First-principles data

formula; space group; case; functional; remark; result
K2Li14Zr3O14; Immm; -; DFT (r2SCAN); -; "√⟨u²⟩ per Cartesian component for K at 298 K 0.156 Å; √⟨u²⟩ per Cartesian component for Li at 298 K 0.106 Å; √⟨u²⟩ per Cartesian component for Zr at 298 K 0.063 Å; √⟨u²⟩ per Cartesian component for O at 298 K 0.083 Å"
Sr₂In₂O₅; C2/m, No. 12; -; DFT (r2SCAN); -; "mean on-site interatomic force constant (IFC) for Sr 137 N/m; mean on-site interatomic force constant (IFC) for In 240 N/m; mean on-site interatomic force constant (IFC) for O 142 N/m"
HgAsP; R3m, No. 160; n-type carriers; r2SCAN with spin–orbit coupling; The undoped crystal's own electrons and holes change the coefficient by 10 μV/K or more up to 10¹⁸ per cm³ at 600 K and up to 10¹⁹ at 900 K, and the second set's often at heavier doping and lower temperature too. Those values hang on the gap, and on giving electrons and holes the same relaxation time. r2SCAN usually makes a gap too narrow. HSE06 gives these bands a gap of 0.70 eV; "Seebeck coefficient S at T = 900 K and doping concentration 1e+18 cm⁻³ -156 uV/K; Seebeck coefficient S at T = 900 K and doping concentration 1e+19 cm⁻³ -327 uV/K; Seebeck coefficient S at T = 900 K and doping concentration 1e+20 cm⁻³ -256 uV/K; Seebeck coefficient S at T = 900 K and doping concentration 1e+21 cm⁻³ -104 uV/K"
CaYMo2O8; I-4; -; r2SCAN+U and HSE06; -; highest polar LO phonon frequency 887 cm⁻¹
ZrTe; P-6m2; Zr 3d core level, reference: zirconium, in space group 194; DFT (r2SCAN); -; "core-level binding energy referenced to the Fermi level 179.79 eV; core-electron binding energy shift (ΔCEBE) 0.99 eV; initial-state contribution to the core-level shift 1.05 eV; core-level shift due to final-state effects -0.06 eV"
ordered Ga₀.₅Al₀.₅Te₀.₅S₀.₅; P3m1, No. 156; -; r2SCAN+rVV10 and r2SCAN; -; "peak electromechanical coupling k² of the shear thickness mode 1.1 %; maximum effective transverse piezoelectric coefficient e31,f 0.25 C/m²; maximum thin-film energy harvesting figure of merit 0.67 GPa"
C₁₄H₆AgN₇O₃; Cm, No. 8; n-type carriers; HSE06 with spin–orbit coupling; -; "Seebeck coefficient S at T = 900 K and doping concentration 1e+18 cm⁻³ -774 uV/K; Seebeck coefficient S at T = 900 K and doping concentration 1e+19 cm⁻³ -576 uV/K; Seebeck coefficient S at T = 900 K and doping concentration 1e+20 cm⁻³ -377 uV/K; Seebeck coefficient S at T = 900 K and doping concentration 1e+21 cm⁻³ -175 uV/K"
elpasolite Rb₂NaHoF₆; -; -; DFT (r2SCAN); has imaginary modes; "largest imaginary phonon frequency -37 cm⁻¹; ω_max 512 cm⁻¹"
parkerite-type Pd₃Bi₂Se₂; -; mobile holes (h⁺); HSE06 with spin–orbit coupling; -; "Seebeck coefficient S at T = 900 K and doping concentration 1e+18 cm⁻³ -10 uV/K; Seebeck coefficient S at T = 900 K and doping concentration 1e+19 cm⁻³ -10 uV/K; Seebeck coefficient S at T = 900 K and doping concentration 1e+20 cm⁻³ -10 uV/K; Seebeck coefficient S at T = 900 K and doping concentration 1e+21 cm⁻³ -16 uV/K"
o-SiP₂; Pnma, No. 62; at a temperature of 600 K; r2SCAN+rVV10; -; "Λ_median of heat-carrying phonons 63 nm; κ-weighted median phonon speed 3.3 km s⁻¹; median lifetime of the phonons responsible for heat conduction 17 ps"
AgAl₃As₂Te₂; P-4m2, No. 115; mobile holes (h⁺); r2SCAN with spin–orbit coupling; The undoped crystal's own electrons and holes change the coefficient by 10 μV/K or more up to 10¹⁸ per cm³ at 900 K, and the second set's often at heavier doping and lower temperature too. Those values hang on the gap, and on giving electrons and holes the same relaxation time. r2SCAN usually makes a gap too narrow. HSE06 gives these bands a gap of 1.46 eV; "Seebeck coefficient S at T = 900 K and doping concentration 1e+18 cm⁻³ 685 uV/K; Seebeck coefficient S at T = 900 K and doping concentration 1e+19 cm⁻³ 542 uV/K; Seebeck coefficient S at T = 900 K and doping concentration 1e+20 cm⁻³ 343 uV/K; Seebeck coefficient S at T = 900 K and doping concentration 1e+21 cm⁻³ 141 uV/K"
TlBiS₂; R-3m, No. 166; -; hybrid DFT (HSE06); -; "ion-clamped dielectric constant 12.3; refractive index 3.51; birefringence 0.100; reflectance in the transparent region below the gap 0.310; electronic dipole polarizability 20.2 Å³ per formula unit"
Pt₅HgP; P4/mmm, No. 123; -; PBEsol with spin–orbit coupling; -; "ωp 3.8 eV; rms Fermi velocity 0.43 ×10⁶ m/s; ω_log 10 meV; Allen–Dynes root-mean-square phonon frequency ω2 15 meV; λ⟨ω²⟩ 62 meV²; phonon energy at which the cumulative electron-phonon coupling λ(ω) reaches half its total 10 meV"
Ba₂GdInSe₅; Cmc2₁, No. 36; -; r2SCAN+rVV10; without LO-TO splitting; ω_max(Γ) 248 cm⁻¹
Cu2MgSiSe3S; Cm; electrons; HSE06 with spin–orbit coupling; -; "Seebeck coefficient S at T = 900 K and doping concentration 1e+18 cm⁻³ -443 uV/K; Seebeck coefficient S at T = 900 K and doping concentration 1e+19 cm⁻³ -252 uV/K; Seebeck coefficient S at T = 900 K and doping concentration 1e+20 cm⁻³ -120 uV/K"
SnB₂O₃F₂; P31m, No. 157; -; DFT (r2SCAN); -; average LO phonon energy 57 meV